Simulation summary

K2Fe4O7 (space group P-31m) | r²SCAN+U, fully quasi-harmonic | mean linear thermal expansion at 300 K in the full quasi-harmonic approximation by r2SCAN+U 9.7 10⁻⁶/K
NiMn(HF2)2F2 (space group P2_1/c) | r²SCAN+U | mean linear thermal expansion at 300 K in the full quasi-harmonic approximation by r2SCAN+U 24.4 10⁻⁶/K | share of the positive part of the expansion at 300 K that modes with a negative Grüneisen parameter cancel, by r2SCAN+U 5 %